First-principles data

| crystal | space group | system | functional | remark | result | expt. |
|---|---|---|---|---|---|---|
| MoNi2Cu | P4/mmm | - | DFT (PBEsol) | doubtful | mean Fermi velocity ⟨vF⟩ 3.521 10⁵ m/s | - |
| rutile SnO₂ | - | (110) biaxial strain, ε = -1% | HSE06 hybrid DFT | - | computed band-gap energy 3.0 eV | unstrained SnO2 (rutile, P42/mnm): band gap 3.6 eV (single crystal) |
| KSnH | Ama2 | - | DFT-LDA | - | V/N 25 A^3/atom | - |
| Cs₂SeS₂ | Cmc2₁ | - | N12 | doubtful | orientationally averaged electronic relative permittivity εr,∞ 3.985; static refractive index n(0) averaged over directions 1.996 | - |
| Cs₂RbBr₃F₆ | C2/m | - | PET-MAD-S 1.6 (machine-learned potential) | - | maximum zone-centre phonon frequency ω_max of the modelled cell 476.9 cm-1; formation energy referenced to the R3̄m phases of RbBrF₂ and CsBrF₂ 0.618 meV atom⁻¹ | - |
| H3OCl | R3m | - | HSE06+D3 | - | unit-cell edge length a 4.827 Å; ρ 1.555 g/cc; mean nearest-neighbour distance 1.193 Å; average distance from Cl to its 3 nearest neighbors 1.922 Å | - |
| BaAuIn | P6̄m2 | - | r2SCAN meta-GGA | - | computed band-gap energy 0.0 eV | - |
| MgAg₂SiTe₄ | I4̄2m | (100) biaxial strain, ε = -3% | r2SCAN meta-GGA | - | minimum optical phonon frequency ω_min at the Γ point (imaginary modes negative) 27.17 cm-1 | - |
| Bi₃Sb₂Se | P3̄m1 | - | r2SCAN meta-GGA | - | electronic density of states near the Fermi level (within about 0.2 eV) 0.611 states/eV per atom | - |
| AcBr2I | Cmcm | - | HSE06 hybrid DFT | - | computed direct band gap 4.019 eV | - |
| BaMgAlSn₂ | I4̄m2 | [001]–[100] shear strain: +1.5% | HSE06 hybrid DFT | without LO-TO splitting | highest-frequency Γ mode without LO–TO splitting 245 cm-1 | - |
| Ir₃Zn | P6̄m2 | in the Co₃Zn lattice | HSE12 | - | electronic density of states near the Fermi level (within about 0.2 eV) 0.538 states/eV per atom; mean Fermi velocity ⟨vF⟩ 5.876 10⁵ m/s | - |
| Cs₂SiCl₄Br₂ | I4/mmm | - | RS-DDH | - | computed direct band gap 5.689 eV | - |
| AlB2-type VB₂ | - | - | r2SCAN meta-GGA | - | ρ0 × λ (∥ c) 6.166 10⁻¹⁶ Ω m² | - |
| Hf₂Mn | I4/mmm | in the Ta₂Mn lattice | mBEEF | - | electronic density of states near the Fermi level (within about 0.2 eV) 0.813 states/eV per atom; mean Fermi velocity ⟨vF⟩ 3.885 10⁵ m/s | - |
| Al₃AsSb₂ | P6₃mc | - | vdW-DF3-opt1 | doubtful: the gap is so narrow that the bands may be inverted | harmonic mean of the directional hole effective masses 0.200 m0 | - |
| B2 CoAl | - | - | AM05 | - | electronic density of states near the Fermi level (within about 0.2 eV) 0.490 states/eV per atom; mean Fermi velocity ⟨vF⟩ 3.125 10⁵ m/s | - |
| CsKS | R3̄m | - | DFT-LDA | - | elastic tensor component C33 28.79 GPa; elastic tensor component C44 10.24 GPa; ν (Hill average) 0.340; polycrystalline longitudinal sound velocity 3.155 km/s; shear sound speed (polycrystalline) 1.553 km/s; elastic Debye temperature θD 157.2 K | - |
| Co2NiAl | P4/mmm | - | BEEF-vdW | - | minimum optical phonon frequency ω_min at the Γ point (imaginary modes negative) 177.0 cm-1 | - |
| InAl₄As₂Sb₃ | Cm | [010] axis strained uniaxially by +1% | HSE06 hybrid DFT | - | computed direct band gap 1.589 eV; E_strain 0.755 meV atom⁻¹; uniaxial normal stress (compression negative) 0.874 GPa | - |
| YZr₂ | R3̄m | - | DFT (PBEsol) | - | E_f 0.1 eV atom⁻¹ | - |
| Au₂HgSnS₃Te | Cm | - | PET-MAD-S 1.6 (machine-learned potential) | - | bulk modulus B0 25 GPa | - |
| Sn2Si3 | R-3m | - | DFT-LDA | - | V/N 25 A^3/atom | - |
| TiCrSe₂ | P3̄1m | - | DFT (PBEsol) | doubtful | E_f -0.7 eV atom⁻¹ | - |
| SiC | Imm2 | pressurized to 8 GPa | B3LYP | - | computed direct band gap 3.189 eV | SiC (cubic, F-43m) at ambient pressure: smallest direct gap 6.0 eV (300 K) |
| Ag2Cu3 | R-3m | - | MACE-MPA-0 (machine-learned potential) | without LO-TO splitting | highest-frequency Γ mode without LO–TO splitting 268 cm-1 | - |
| Co₄PtAl₅ | P4/mmm | [110]–[001] shear strain: +1.12% | r2SCAN meta-GGA | - | mean nearest-neighbour distance 2.460 Å; shortest Pt–X distance (X in the first shell) 2.660 Å; longest Pt–neighbour distance in the first coordination sphere 2.805 Å | - |
| Sr₂MnSnO₆ | I4/m | (001) biaxial strain, ε = +2.4% | DFT (PBEsol) | - | V/N 12 A^3/atom | - |
| CdIr₂Sn₂ | P3̄m1 | - | r²SCAN+D3(BJ)-ATM | - | E_f -0.2 eV atom⁻¹ | - |
| Be₂HgZn₃Te₆ | P3m1 | - | r2SCAN meta-GGA | - | minimum optical phonon frequency ω_min at the Γ point (imaginary modes negative) 19.16 cm-1 | - |
| CeZrPd2Sb2 | C2/m | -1.5% uniaxial strain along [11-20] | DFT (PBEsol) | - | V/N 21 A^3/atom | - |
| MgCdZn₄Te₆ | P3m1 | - | DFT (PBEsol) | - | E_f -0.4 eV atom⁻¹ | - |